Calculated properties

r²SCAN predicts that CrAg8 (I4/mmm, No. 139) (remark: doubtful) has a near-EF spin polarization of -12.12 %. OFR2 predicts that MnPd12Au3 (P4/mmm, No. 123) (remark: doubtful) has a near-EF spin polarization of 0.41 %. GGA-PBEsol gives Cu substituting for Pt (12-fold site) in CoPt2 (P-62m) (1 in 18) (remark: doubtful: the average over energy may be far from the value at the Fermi level itself, and can even change the other way) a near-EF spin polarization of -52.22 %. GGA-PBEsol gives a vanadium dopant on a titanium site in TiCu5 (F-43m, No. 216) (1 in 4) a near-EF spin polarization of 8.53 % and a highest spin moment of any atom of 1.770 μB. GGA-PBEsol gives CrSnO2 (P63/mmc, No. 194) a near-EF spin polarization of 45.83 % and a highest spin moment of any atom of 2.550 μB. HSEsol predicts that Ni3Pt5Pd6Al2 (C2, No. 5) has a near-EF spin polarization of -31.18 % and a highest spin moment of any atom of 1.329 μB. r²SCAN predicts that MnCu3Al6(11-20) surface (P3m1, No. 156) (4.1 Å film) has a near-EF spin polarization of -19.33 % and a highest spin moment of any atom of 3.946 μB. HSE gives MnAu2Ga(110) surface (Fm-3m, No. 225) (4.5 Å film) (remark: doubtful) a near-EF spin polarization of -17.11 %.